Zn₅Au₂Ag₅ [#12] by r2SCAN -> lightness (L*) 89, a* 5, b* (CIELAB color) 12, C*_ab 13